First-principles data

Q: What does DFT-r2SCAN give for GdScRuB6 in No. 55 (remark: the magnetic order is undecided)?
A: The net moment is 0.0 μB/atom.

Q: What does r2SCAN+rVV10 give for ordered RbBr0.5Cl2.5 in No. 31?
A: The bulk modulus is 15 GPa.

Task: estimate the r2SCAN+rVV10 result for Rb3KGa4O8 in P21/c.
Answer: volume 16 Å³/atom

Q: What does DFT-r2SCAN give for Li2MgMo6CN8 in No. 160?
A: The net moment is 0.0 μB/atom.

Q: What does r2SCANh, of the electrons alone, at long wavelengths give for silicon carbide in No. 205?
A: The birefringence is 0.000 and the refractive index is 2.984.
Experimentally, SiC (6H, P63mc) has a refractive index of 2.58. Experimentally, SiC (moissanite, P63mc) has a size of the birefringence of 0.043 (synthetic).

Q: What does DFT-r2SCAN give for a (100)-oriented Ba2Pd surface in No. 227?
A: The surface energy is 0.4 J/m2.

Task: estimate the DFT (LDA) result for LiIn2S4 in No. 227.
Answer: shear modulus 11 GPa and Young's modulus 31 GPa

Q: What does DFT-r2SCAN give for ZnZr6Cl12 in No. 148?
A: The strongest Raman line above 50 cm⁻¹ is 257 cm⁻¹, the scattering efficiency of the strongest Raman line above 50 cm⁻¹ is 31954.3 10⁻⁹ per cm and steradian, the scattering efficiency of all the Raman lines above 50 cm⁻¹, longitudinal ones aside is 177083 10⁻⁹ per cm and steradian, the share of the strongest Raman line in the spectrum's area is 18 % and the highest vibration at Γ, without the longitudinal shift is 328 cm⁻¹.

Q: What does r2SCAN with independent particles and HSE06's gap give for Y2Zr3Pt6Sb6 in Cm?
A: The spread of the onset of absorption between polarisations is 0.10 eV, the electronic permittivity by independent particles is 15.26, the limiting solar efficiency of a film 30 nm thick is 13.1 % and the absorption coefficient at 589 nm is 22.36 per μm.

Task: estimate the DFT-r2SCAN result for Sr2Y4Bi3O4Te in P4/mmm.
Answer: computed band gap 0.0 eV

Task: estimate the DFT-r2SCAN result for the (111) surface of Rh2P in Fm-3m.
Answer: surface energy 1.7 J/m2

Q: What does r2SCAN+rVV10 give for BaGa(BO3)F2 in No. 176?
A: The net moment is 0.0 μB/atom.

Q: What does r2SCAN+rVV10 give for a (010)-oriented titanium pyrophosphate surface in No. 7?
A: The ionization energy is 9.2 eV.

Task: estimate the HSE06 with independent particles, at long wavelengths result for NaLaPt2O6 in No. 11 (wavelength: 288).
Answer: long-wave refractive index by independent particles on HSE06's bands 2.37 and long-wave birefringence by independent particles on HSE06's bands 0.171

Task: estimate the DFT-HSE06 result for HgZn2SbI3 in No. 25 (carriers: both).
Answer: least vertical distance from the electrons' band to the next, near its edge, in HSE06 1.07 eV, least vertical distance from the electrons' band to the next, near its edge, in HSE06, up to 5 eV 1.07 eV, hole mass in HSE06, in the lightest direction 0.15 mₑ, density-of-states mass of the holes in HSE06 1.44 mₑ, assured density-of-states mass of the holes in HSE06 1.44 mₑ and complexity factor of the holes in HSE06 6.8

Q: What does DFT-HSE06 give for ZnTiWO6 in P1?
A: The volume is 12 Å³/atom.